Calculated properties

Yb on the Ba site (YbBa) in barium chromium sulfide (BaCrS3) (P63/mmc) (x_Yb = 25%) was studied in PBEsol, where its largest spin moment on one atom equals 1.671 μB.
A nanosheet of bismuth scandium telluride (BiScTe3) (R3m) (2-layer-thick film) was studied in HSE06+D3, where its calculated smallest direct gap equals 0.386 eV.